Simulation summary

Within PBEsol, the band of the rock of CH3 bonded to N (the 2nd highest in wavenumber of 3 such; 2 modes per cell) at the reacting site before the step O-Hf(C5H5)(NMe2)2* → O-HfH(C5H5)(NMe2)* + MeN=CH2 (earlier: HfCp(NMe2)3 binds at O-H and loses NMe2 as HNMe2) on low-cristobalite SiO₂(101) (single-silanol coverage: 4.9 nm⁻²) (cell covering 1.6 square nanometres) (remark: not checked against measurements; rough, from few k-points) is found to have an I_IR per cell (in-plane, x + y) of 170 km/mol.